DFT results

According to r²SCAN+rVV10, CsZnBr3 (Pnma) has a magnetic moment of 0.00 μB/atom.
At the r²SCAN level, Ba<sub>2</sub>Mg<sub>3</sub>Si<sub>4</sub> (C2/m) shows a magnetic moment of 0.00 μB/atom.
At the r²SCAN+rVV10 level, Ni<sub>3</sub>Te<sub>2</sub> (P2<sub>1</sub>/m) shows a magnetic moment of 0.06 μB/atom.
At the HSE06+D3 level, CdI2-type GeI2 (P-3m1) shows a magnetic moment of 0.00 μB/atom.
At the HSEsol level, Al2SbAs (P-4m2) shows a magnetic moment of 0.00 μB/atom.
According to r²SCAN, Y2MgPd2 (P4/mbm) has a magnetic moment of 0.00 μB/atom.
According to r²SCAN, V<sub>12</sub>Ge<sub>3</sub>Sb (Pmmm) (remark: the magnetic order is undecided) has a magnetic moment of 0.06 μB/atom.
According to r²SCAN, Ga<sub>4</sub>SnSb<sub>2</sub>Se (I-42m) has a magnetic moment of 0.00 μB/atom.
According to r²SCAN, Bi<sub>4</sub>O<sub>7</sub> (P-1) has a magnetic moment of 0.00 μB/atom.
According to HSE, ZnSb<sub>4</sub>O<sub>9</sub> (P2/c) has a magnetic moment of 0.00 μB/atom.
At the r²SCAN level, HfMoRe<sub>2</sub> (Fm-3m) shows a magnetic moment of 0.00 μB/atom.
According to r²SCAN, Cu<sub>4</sub>Zn<sub>3</sub>Ga<sub>2</sub> (P4/mmm) has a magnetic moment of 0.00 μB/atom.
At the optB86b-vdW level, TaBSe (R-3m) shows a magnetic moment of 0.00 μB/atom.
At the r²SCAN level, Sr<sub>2</sub>SF<sub>2</sub> (P-3m1) shows a magnetic moment of 0.00 μB/atom.
At the GGA-PBEsol level, Y<sub>3</sub>Rh<sub>4</sub>Hg (R-3m) shows a magnetic moment of 0.00 μB/atom.
At the r²SCAN+U level, NiFeO(PO<sub>4</sub>) (Pnma) shows a magnetic moment of 0.00 μB/atom.
At the r²SCAN+rVV10 level, Sr2SeS (R-3m) shows a magnetic moment of 0.00 μB/atom.
According to r²SCAN, LiAsO<sub>3</sub> (C2/c) has a magnetic moment of 0.00 μB/atom.
According to HSE, CeTeO5 (C2/c) has a magnetic moment of 0.00 μB/atom.
According to r²SCAN, SrPd<sub>3</sub>O<sub>4</sub> (Pm-3n) has a magnetic moment of 0.00 μB/atom.
At the r²SCAN level, FeCuAl (P4/nmm) shows a magnetic moment of 0.77 μB/atom.
At the r²SCAN+rVV10 level, ordered Ga<sub>0.25</sub>Al<sub>0.75</sub>P (P-43m) shows a magnetic moment of 0.00 μB/atom.
According to r²SCAN+rVV10, Ta<sub>13</sub>W<sub>3</sub> (Amm2) has a magnetic moment of 0.00 μB/atom.
At the r²SCAN+rVV10 level, Ga2SnTe (I-42d) shows a magnetic moment of 0.00 μB/atom.
According to r²SCAN+rVV10, wurtzite-derived Mg<sub>2</sub>PN<sub>3</sub> has a magnetic moment of 0.00 μB/atom.
According to r²SCAN0, Zn<sub>3</sub>BeTe<sub>4</sub> (I-42m) has a magnetic moment of 0.00 μB/atom.
At the r²SCAN+rVV10 level, Lu4In2O9 (P-3c1) shows a magnetic moment of 0.00 μB/atom.
According to r²SCAN, Cs<sub>2</sub>Cu<sub>2</sub>TiSe<sub>4</sub> (P4<sub>2</sub>/mcm) has a magnetic moment of 0.00 μB/atom.
At the r²SCAN level, CaNiRuB<sub>2</sub> (I-4m2) shows a magnetic moment of 0.00 μB/atom.
According to r²SCAN+rVV10, Ba<sub>2</sub>MnTe<sub>3</sub> (Pnma) has a magnetic moment of 0.00 μB/atom.
At the r²SCAN level, Ba<sub>5</sub>As<sub>3</sub>O (I4/mcm) shows a magnetic moment of 0.00 μB/atom.
At the r²SCAN+rVV10 level, ZrSeS2 (P21/m) shows a magnetic moment of 0.00 μB/atom.